Formula & Space group & Functional & Result & lab value \\
\hline
GaNa$_{2}$IO$_{6}$ & P2$_{1}$/c, monoclinic & r2SCAN meta-GGA & density 5.30 g/cm³; cohesive energy 3.62 eV/atom & - \\
chromium germanium carbide & R$\bar{3}$m, rhombohedral & r2SCAN meta-GGA & density 6.48 g/cm³; energy above competing phases 27 meV/atom; cohesive energy 4.63 eV/atom; states at Fermi level 0.57 per eV per atom & Cr2GeC (P63/mmc): density 6.88 g/cm³ \\
InAu$_{3}$Pd$_{6}$ & R$\bar{3}$m, rhombohedral & r2SCAN meta-GGA & density 13.87 g/cm³; energy above competing phases 30 meV/atom; cohesive energy 3.96 eV/atom; states at Fermi level 0.69 per eV per atom & - \\
quaternary Heusler SnNiCoMn & - & r2SCAN meta-GGA & density 8.79 g/cm³; energy above competing phases -25 meV/atom; cohesive energy 4.18 eV/atom; states at Fermi level 0.22 per eV per atom & - \\
Ag2MgHfO4 & C2/c & r2SCAN meta-GGA & density 7.41 g/cm³; energy above competing phases 0 meV/atom; cohesive energy 5.37 eV/atom & - \\
Zn$_{4}$Pd$_{11}$Ni & P$\bar{4}$2m, tetragonal & r2SCAN meta-GGA & density 10.81 g/cm³; energy above competing phases 59 meV/atom; cohesive energy 3.78 eV/atom; states at Fermi level 0.54 per eV per atom & - \\
MnHfO3 & R-3 & r2SCAN+U+rVV10 & density 7.73 g/cm³; energy above competing phases 42 meV/atom & - \\
Ta$_{3}$Se$_{7}$ & P$\bar{3}$, trigonal & r2SCAN+rVV10 & density 7.73 g/cm³; energy above competing phases 45 meV/atom; cohesive energy 5.22 eV/atom; states at Fermi level 0.56 per eV per atom & - \\